Simulation summary

According to r²SCAN, Pd2AuSn2 (P-3m1, no. 164) has an imaginary part of the interband dielectric function at 3 eV of 8.1 and an imaginary part of the interband dielectric function at 5 eV of 6.0.
At the r²SCAN level, SrNiIn6 (P4/mmm, no. 123) shows an imaginary part of the interband dielectric function at 3 eV of 15 and an imaginary part of the interband dielectric function at 5 eV of 4.0.
According to r²SCAN, MgPd6Ga (Cmmm, no. 65) has an imaginary part of the interband dielectric function at 0.5 eV of 86, an imaginary part of the interband dielectric function at 0.75 eV of 56, an imaginary part of the interband dielectric function at 1 eV of 34, an imaginary part of the interband dielectric function at 1.25 eV of 22, an imaginary part of the interband dielectric function at 1.5 eV of 21 and an imaginary part of the interband dielectric function at 2 eV of 20.
At the r²SCAN level, Ta6Mo2Rh (C2/m) shows an imaginary part of the interband dielectric function at 0.5 eV of 89, an imaginary part of the interband dielectric function at 0.75 eV of 43, an imaginary part of the interband dielectric function at 1 eV of 36, an imaginary part of the interband dielectric function at 1.25 eV of 33, an imaginary part of the interband dielectric function at 1.5 eV of 38 and an imaginary part of the interband dielectric function at 2 eV of 35.
At the r²SCAN level, YbRhGe (Pnma) shows an imaginary part of the interband dielectric function at 0.5 eV of 75, an imaginary part of the interband dielectric function at 0.75 eV of 47, an imaginary part of the interband dielectric function at 1 eV of 34, an imaginary part of the interband dielectric function at 1.25 eV of 28, an imaginary part of the interband dielectric function at 1.5 eV of 19 and an imaginary part of the interband dielectric function at 2 eV of 14.
At the r²SCAN level, NiRhCuGe (F-43m, no. 216) shows an imaginary part of the interband dielectric function at 0.5 eV of 38, an imaginary part of the interband dielectric function at 0.75 eV of 21, an imaginary part of the interband dielectric function at 1 eV of 22, an imaginary part of the interband dielectric function at 1.25 eV of 23, an imaginary part of the interband dielectric function at 1.5 eV of 18 and an imaginary part of the interband dielectric function at 2 eV of 12.
According to r²SCAN, Zr3RhPt2ZnAl2 (Amm2, no. 38) has an imaginary part of the interband dielectric function at 0.5 eV of 60, an imaginary part of the interband dielectric function at 0.75 eV of 40, an imaginary part of the interband dielectric function at 1 eV of 20, an imaginary part of the interband dielectric function at 1.25 eV of 17, an imaginary part of the interband dielectric function at 1.5 eV of 21 and an imaginary part of the interband dielectric function at 2 eV of 27.
At the r²SCAN level, Ba2Pd3Cu (R-3m) shows an imaginary part of the interband dielectric function at 3 eV of 14 and an imaginary part of the interband dielectric function at 5 eV of 6.5.
At the r²SCAN level, V6RuRh (Cmmm) shows an imaginary part of the interband dielectric function at 3 eV of 29 and an imaginary part of the interband dielectric function at 5 eV of 10.
According to r²SCAN, Sc4PdCu2Ag (R-3m, no. 166) has an imaginary part of the interband dielectric function at 0.5 eV of 71, an imaginary part of the interband dielectric function at 0.75 eV of 20, an imaginary part of the interband dielectric function at 1 eV of 9.9, an imaginary part of the interband dielectric function at 1.25 eV of 5.5, an imaginary part of the interband dielectric function at 1.5 eV of 6.7 and an imaginary part of the interband dielectric function at 2 eV of 6.1.
At the r²SCAN level, Ba2Ag6Ga3 (P-62m, no. 189) shows an imaginary part of the interband dielectric function at 3 eV of 6.3 and an imaginary part of the interband dielectric function at 5 eV of 5.0.
According to r²SCAN, Zr6Co2Ag (Immm, no. 71) has an imaginary part of the interband dielectric function at 3 eV of 16 and an imaginary part of the interband dielectric function at 5 eV of 8.3.